Calculations on TaV2O6 in P4_2/mnm with r²SCAN yield a volume magnetization μ_0M of 0.37 T and a spin polarization at E_F of 100 %.